- α-GaN, Mn_Ga–Fᵢ pair, charge -1, spin 2, about Cs symmetry, nucleus: Mn with 1 F at 1.82 Å and 4 N at 1.95 to 2.08 Å, part of the defect and with the most spin: PBEsol on HSE06 geometries (remark: not checked against measurements) ⁵⁵Mn quadrupole coupling constant CQ 15.5 MHz